crystal  system  method  remark  result
vacuum-separated ZrO2 (001) slab containing 6 cation layers and constructed from the monoclinic structure (space group P21/c)  unpassivated slab, 2×1 in-plane supercell, 1 Y in place of Zr and 1 H interstitial per 54 Å², dopants mid-slab  r2SCAN+rVV10  not checked against measurements  average effective coordination number (ECN) of yttrium atoms 6.6; average bond length around yttrium 2.299 Å; mean Bader charge qB of yttrium 2.25 e; d_min(Y–H) 2.60 Å; average bond vector change in regions remote from the dopants 0.07 Å
a free-standing (0001) film of 6 cation layers cut from hexagonal (P-3m1) La2O3  indexed on a 3.9 × 3.9 × 6.1 Å cell, 2×2 cell, bare, doped with 1 Y for La per 53 Å² cell, dopants in the outermost cation layer  r2SCAN+rVV10  not checked against measurements  average effective coordination number (ECN) of yttrium atoms 5.7; average bond length around yttrium 2.373 Å; mean Bader charge qB of yttrium 2.21 e; average bond vector change in regions remote from the dopants 0.02 Å
anatase TiO2 (101) (bulk I41/amd, free-standing slab, 6 cation layers)  2×1 lateral cell (39 Å²), no adsorbates, 1 substitutional Y at Ti sites and 1 H_i, dopants in cation layer 1 from the surface  r2SCAN+rVV10  not checked against measurements  average effective coordination number (ECN) of yttrium atoms 5.0; average bond length around yttrium 2.165 Å; mean Bader charge qB of yttrium 2.25 e; d_min(Y–H) 2.97 Å; average bond vector change in regions remote from the dopants 0.01 Å